First-principles data

Calculations on an In atom (bonded to 6 O; 2.30 Å from the defect) at an O vacancy (charge 0; the missing O was bonded to 1 In and 2 Ga; nearest metals Ga at 1.6 Å, Ga at 1.8 Å, In at 2.3 Å, Zn at 2.9 Å and Zn at 3.0 Å) in InGaZnO4 with an amorphous structure with DFT (r2SCAN) (remark: such values missed their lab check, which had only other elements; a learned potential made the glass; the sign means little, as η is near 1) yield a C_Q (e²qQ/h) of ¹¹⁵In of -189 MHz and an asymmetry parameter η of the electric field gradient tensor of 0.97.